1. Ga₂InAs₂Sb (Cm, no. 8), germanium replacing gallium, under -1% of biaxial strain in the (001) plane (on the ordered crystal's own axes), 1 in 10: MACE-MPA-0 (machine-learned potential) substitution energy E_sub 1.00 eV
2. NbW2MoSe8 (Pmm2), P substituting for Se (site 1 of 4), 1 in 16: r2SCAN+D3(BJ) substitution energy E_sub 1.31 eV